DFT results

## Cs2CdV2O6Cl2 in #8
DFT (r2SCAN) results
constant-volume specific heat capacity at 298 K: 0.407 J g⁻¹ K⁻¹

## Au2(SeO3)2(SeO4) in #36
r2SCAN+rVV10 results
constant-volume specific heat capacity at 298 K: 0.348 J g⁻¹ K⁻¹